Calculated properties

* the aqueous equilibrium [Sn(HSO4)(H2O)4]⁺ ⇌ [Sn(SO4)(H2O)3] + H2O + H⁺, ligand, in any protonation state: sulfate: ωB97M-V/SMD//B3LYP-D4 with no outer waters and a literature proton hydration energy (remark: this method missed its lab check; the method's mean absolute error on like measurements is 4.1 log units) −log₁₀ K_a (T = 25 °C) -8.4, Δ_rG° at 25 °C -47.7 kJ mol⁻¹
* SiO2 on the polar faces of 4H-SiC, Si atom (bonded to 3 O at 1.64 Å and 1 Si at 2.41 Å; 1.4 Å from the defect's centre; 2.6 Å into the amorphous SiO2 from the interface at the Si face (0001) of 4H-SiC) at an O vacancy (charge +2; 2.7 Å into the amorphous SiO2 from the interface at the Si face (0001) of 4H-SiC) in a stack: r²SCAN ΔSCF on HSE06 geometries (remark: atoms' shifts narrowly missed their lab check; one small model of the interface; the frozen core made Si's shifts 12% too large in test molecules; not converged with the cell's size) ΔE_B(Si 2p) relative to the same atom in the defect-free system -0.26 eV
* amorphous In-Ga oxide (In:Ga = 3:1), Ga atom (bonded to 4 O; 3.91 Å from the defect) at an O vacancy holding one H (charge +1; as H on metal; the missing O was bonded to 3 In; nearest metals In at 2.2 Å, In at 2.5 Å, In at 2.6 Å, In at 2.8 Å and Ga at 3.0 Å): LAK on r²SCAN geometries (remark: such values missed their lab check; a learned potential made the glass) gallium-71 quadrupolar coupling C_Q 12.1 MHz
* bare rutile TiO2(110), ordered monolayer of the sulfonic acid C12H26O3S (R-SO3H → RSO3* + H*, R = dodecyl, H* on a surface anion), 5.23 molecules per nm², 2 per cell: r²SCAN+rVV10 on rev-vdW-DF2 geometries (remark: not checked against measurements; sensitive to the slab's thickness; not every molecule is bonded to the surface; protons moved, so the layer isn't quite the equation's product) energy of reaction per attached molecule starting from the unfunctionalised substrate and the gas (negative if downhill) -2.60 eV
* diamond-cubic Ge, (N_Ge + In_Ge) complex, exp. lattice, q = 0, C3v: DFT-r2SCAN average distance between the defect N and its 3 neighbouring Ge atoms in a supercell of 64 lattice sites sampled at a single k-point 2.069 Å, total spin moment m_spin 0 μB
* NbB2 [P6/mmm], vacancy-mediated migration of Pd, substitutional on the Nb site, paired with V_Nb: DFT-r2SCAN (remark: this method missed its lab check; the ideal crystal is unstable in this method; an upper bound) diffusion activation energy at constant vacancy concentration 4.80 eV
* HfO2 [Pca21], C on O's site next to N on O's site, charge +1, at a 4-fold site of O, C1 symmetry, atom: the defect's N, with 1 C and 4 Hf as neighbours: DFT-r2SCAN largest wavenumber from the one-atom partial Hessian (rest of the lattice frozen) 944 cm^-1, Einstein wavenumber along the intermediate principal axis (all other atoms fixed) 611 cm^-1, single-atom vibrational frequency in the softest direction with all other atoms frozen 360 cm^-1
* α-quartz SiO2 [P3221], B on Si's site next to Mg on Si's site, in its lowest form at each charge: DFT-HSE06 (remark: the supercell may bias an open shell's anisotropy; not checked against measurements) defect level E(0/-1) − E_v, hydrostatic strain with ΔV/V₀ = -1.5% 3.195 eV, defect level E(0/-1) − E_v, hydrostatic strain with ΔV/V₀ = +1.5% 3.077 eV, Fermi level above E_V at which the stable charge state changes between 0 and -1, with -2% biaxial strain in the (001) plane 3.263 eV, Fermi level above E_V at which the stable charge state changes between 0 and -1, with +2% biaxial strain in the (001) plane 2.987 eV, Fermi level above E_V at which the stable charge state changes between 0 and -1, for the lowest-energy defect orientation at -1% strain under uniaxial stress along [100] 3.186 eV, Fermi level above E_V at which the stable charge state changes between 0 and -1, for the lowest-energy defect orientation at +1% strain under uniaxial stress along [100] 3.084 eV
* SiH3N(CH3)2* → SiH2N(CH3)2* + H* step on RhSi(011) with Si termination, MnP prototype, axes b < a < c, and 7.6 Cl per nm² preadsorbed, slab area 1.58 × 10⁻¹⁴ cm² per cell: rev-vdW-DF2 (remark: this method missed its lab check on clean surfaces' barriers; the layer rearranges into a higher form than its reference, and a lower one may exist) transition-state energy relative to the adsorbed reactant 0.06 eV, E_TS − E(gas-phase reactant) -0.92 eV, change in transition-state energy from the clean surface, with both energies relative to the gas 0.79 eV
* a shorted capacitor of tetragonal (P4mm) PbZr0.5Ti0.5O3 (001) between Pt(001) electrodes, 16 cation planes thick, ending in (Zr,Ti)O2 below and PbO above, ordered alloy, fcc Pt strained to fit the film, abrupt single-domain model, polarized toward the top interface: RPBE on r²SCAN+rVV10 geometries (remark: not checked against measurements) out-of-plane E-field in the film (negative if depolarizing) -0.7 MV/cm
* formation of [Sn(C2H4NO2)(OH)5]²⁻ from [Sn(OH)6]²⁻ and C2H5NO2 in aqueous solution with release of H2O, ligand, in any protonation state: glycinate: r²SCAN-D4/SMD//B3LYP-D4 with 12 explicit outer waters (remark: not checked against measurements, and ωB97M-V/SMD's mean absolute error on binding constants is 2.5 log units) log K_eq at 25 °C -1.0
* monoclinic ZrO2, (O_i + Hf_Zr) complex, charge +1, spin 1/2, about C1 symmetry, nucleus: Zr with 8 O at 2.10 to 2.30 Å, 2.19 Å from the atom with the most spin: DFT-HSE06 (remark: this charge is never the stable one; the sign means little, as η is near 1) e²qQ/h (⁹¹Zr) 33.5 MHz, η 0.92
* solid Sr(C9H10BN6)2 (C9H10BN6 has SMILES c1cnn([BH-](n2cccn2)n2cccn2)c1), molecular solid, P21/c, 4 f.u. per primitive cell: r²SCAN-D4//rev-vdW-DF2 (remark: the same calculation in rev-vdW-DF2 missed its lab check on differences between like compounds) heat of sublimation at 298 K 150.9 kJ mol⁻¹
* shorted MIM structure with NbN(001) plates and a (001)-oriented Pca2_1 Hf0.5Zr0.5O2 insulator, abrupt monodomain MFM stack, ordered alloy of 8 cation layers, rs-NbN strained to the ferroelectric's lattice, P with respect to cubic fluorite: TASK on r²SCAN+rVV10 geometries (remark: not checked against measurements; the electrode is strained by up to 6.6%; the film became distorted at an interface) out-of-plane E-field in the film (negative if depolarizing) -7.0 MV/cm
* amorphous indium gallium zinc oxide (In:Ga:Zn = 2:1:1 in atomic ratio) with interstitial fluorine, site where it relaxes to a fluoride ion at charge -1, F bonded to In at 2.14 Å, Zn at 2.26 Å, Ga at 2.30 Å, E_F at the conduction band bottom, against ½F2: DFT-r2SCAN (remark: a learned potential made the glass; not checked against measurements; one site in one model; includes a lasting rearrangement of the glass) defect formation energy, q = -1 -3.19 eV
* gaseous Te(vinyl)Cl, name: chloro(vinyl)tellurium: G0W0@ωB97X-D3(BJ)//ωB97X-D3(BJ) (remark: not checked against measurements) vertical ionization energy from occupied level 8 (counted from the HOMO, degenerate levels as one) 16.0 eV, vertical ionization energy from occupied level 9 (counted from the HOMO, degenerate levels as one) 18.5 eV, vertical ionization energy from occupied level 10 (counted from the HOMO, degenerate levels as one) 20.5 eV, vertical ionization energy from occupied level 11 (counted from the HOMO, degenerate levels as one) 24.6 eV, vertical ionization energy from occupied level 12 (counted from the HOMO, degenerate levels as one) 25.4 eV
* amorphous In-Ga-Zn-O (In:Ga:Zn = 2:1:3), Zn atom (bonded to 4 O; 2.55 Å from the defect) at interstitial H (charge -1; as a hydroxyl; nearest metals Zn at 2.5 Å, In at 2.5 Å, Zn at 2.5 Å, Zn at 2.6 Å and In at 2.7 Å): DFT-r2SCAN (remark: not checked against measurements; a learned potential made the glass; it may ionize in a larger cell; metals trap two of the electrons, and in HSE06 such forms are almost never as stable as charge +1; without the cell's charged background, about 0.2 eV higher per unit of positive charge; with the core hole its sign may differ) Zn 1s BE shift (initial state only) vs. mean Zn BE of the defect-free film 0.02 eV, Zn 1s binding energy shift in the initial-state approximation, relative to the same atom without the defect 0.20 eV
* the gas-phase abstraction Ga(C2H5)3 + NH2 → Ga(C2H4)(C2H5)2 + NH3: ωB97M-V//ωB97X-D3(BJ) (remark: this method missed its lab check on activation energies) ΔH‡(298 K) relative to separated reactants on the doublet surface -55.2 kJ mol⁻¹
* the reaction Mo((CH3)3CN)2Cl2* → Mo(CH3C(CH2)(CH3)N)((CH3)3CN)Cl2* + H* on Mo(110) precovered with 11.4 Si per nm², 1.75 nm² cell: RPBE//rev-vdW-DF2 (remark: the surface itself rearranges; an adsorbed state may be short-lived; the reactant is unbound in this method, so this means little) transition-state energy relative to the adsorbed reactant 1.80 eV
* wurtzite AlN, (V_Al + Zn_Al) complex, lowest-energy configuration for each charge state: DFT-r2SCAN (remark: the spin is unsure; not checked against measurements) relaxation volume in charge state 0 8.9 Å3, rate of change of formation energy with (001) in-plane biaxial tensile strain at charge 0 -187 meV/%, dE_f/dε (uniaxial stress ∥ [100], tensile ε > 0, q = 0) -67 meV/%
* a-InGaO (In:Ga = 2:1), Ga atom (bonded to 4 O; 3.95 Å from the defect) at an O vacancy (charge +2; the missing O was bonded to 2 In and 2 Ga; nearest metals In at 2.1 Å, Ga at 2.2 Å, In at 2.2 Å, Ga at 2.5 Å and Ga at 3.7 Å): DFT-r2SCAN (remark: not checked against measurements; a learned potential made the glass; without the cell's charged background, about 0.2 eV higher per unit of positive charge; with the core hole its sign may differ) Ga 1s BE shift (initial state only) vs. mean Ga BE of the defect-free film -0.03 eV, Ga 1s binding energy shift in the initial-state approximation, relative to the same atom without the defect -0.09 eV
* amorphous In-Ga-Zn oxide (In:Ga:Zn = 1:4:1), Ga atom (bonded to 4 O at 1.83 to 1.88 Å), defect-free, quenched sample 3: DFT-r2SCAN (remark: such values missed their lab check; a learned potential made the glass) gallium-71 quadrupolar coupling C_Q 26.8 MHz, quadrupole asymmetry parameter η 0.17
* gas-phase ligand exchange between Ti(CH3)Cl3 and Zn(C2H5)2 to form Ti(C2H5)Cl3 and Zn(C2H5)(CH3): CCSD(T)//ωB97X-D3(BJ) (remark: not checked against measurements) ΔH of reaction at 298 K -17.1 kJ mol⁻¹
* the aqueous cleavage of the Sn-O bond of Sn(OH)-OSnOH (a cluster model of SnO) by OH⁻, 3 further explicit waters, etchant at 1 mol/L, hydrolysis: PBE0-D3(BJ)/SMD//B3LYP-D4 (remark: this method missed its lab check; includes the metal's uptake of water; the metal may hold too few waters; forms with a further bridge, which can be much lower, were left out) Gibbs energy change ΔG for forming the prereaction complex from the separated reactants at 25 °C -92.3 kJ mol⁻¹, free energy of the product complex with respect to the isolated reactants at 25 °C -76.1 kJ mol⁻¹